monoclinic P21/c Hf0.5Zr0.5O2 co-doped with Mg (6.25%) and W (6.25%) on the cation sublattice, unstressed, disorder represented by a single Hf14Zr14Mg2W2O64 quasirandom cell by r2SCAN+rVV10 → β 99.2 degrees, cell volume divided by the number of cation sites 34.27 Å3
monoclinic P21/c Hf0.5Zr0.5O2 co-doped with Ge (6.25%) and Ce (6.25%) on the cation sublattice, unstressed, disorder represented by a single Hf14Zr14Ge2Ce2O64 quasirandom cell by r2SCAN+rVV10 → β 98.4 degrees, cell volume divided by the number of cation sites 35.03 Å3
monoclinic Hf0.5Zr0.5O2 of space group P21/c doped with Y at a 3.12% cation-site fraction and F at a 1.56% anion-site fraction, unstressed, disorder represented by a single Zr16Hf15YO63F quasirandom cell by r2SCAN+rVV10 → β 99.1 degrees, cell volume divided by the number of cation sites 34.86 Å3
monoclinic HfO2:Se (P21/c, Se on 1.56% of anion sites), σ = 0, Hf32O63Se supercell by r2SCAN+rVV10 → β 99.1 degrees, cell volume divided by the number of cation sites 34.44 Å3